Calculated properties

Compound & Symmetry & System & Functional & Result \\
\hline
wurtzite AlN & - & hydrogen–zinc complex ($\mathrm{H_{i}}$–$\mathrm{Zn_{Al}}$), charge +1, spin 1/2, about Cs symmetry, nucleus: N with 3 Al at 1.86 to 1.90 Å and 1 Zn at 1.89 Å, 3.35 Å from the atom with the most spin, mean of 2 alike & PBEsol on HSE06 geometries & a$_{iso}$(¹⁴N) 1.65 MHz; ¹⁴N anisotropic hyperfine constant b (A∥ = a + 2b) 5.10 MHz; C$_Q$(¹⁴N) 1.31 MHz; Voronoi spin population of the atom 0.102 electrons \\
wurtzite GaN & P63mc & Hg on Ga's site, charge +1, spin 1, about Cs symmetry, nucleus: N with 3 Ga at 1.95 to 1.96 Å and 1 Hg at 2.29 Å, with the most spin, mean of 2 alike & HSE06 hybrid DFT & a$_{iso}$(¹⁴N) 10.2 MHz; ¹⁴N anisotropic hyperfine constant b (A∥ = a + 2b) 13.1 MHz; C$_Q$(¹⁴N) 4.16 MHz; nuclear quadrupole coupling asymmetry η 0.07; Voronoi spin population of the atom 0.556 electrons; s contribution to the site's PAW-sphere spin magnetisation 0.015 electrons \\
β-Si$_3$N$_4$ & - & technetium atom occupying a silicon lattice site, charge 0, spin 1/2, about Cs symmetry, nucleus: N with 2 Si at 1.70 to 1.72 Å and 1 Tc at 1.87 Å, 1.87 Å from the atom with the most spin & HSE06 hybrid DFT & a$_{iso}$(¹⁴N) -2.80 MHz; ¹⁴N anisotropic hyperfine constant b (A∥ = a + 2b) -0.47 MHz; C$_Q$(¹⁴N) 0.80 MHz; nuclear quadrupole coupling asymmetry η 0.64; Voronoi spin population of the atom 0.001 electrons; s contribution to the site's PAW-sphere spin magnetisation -0.001 electrons \\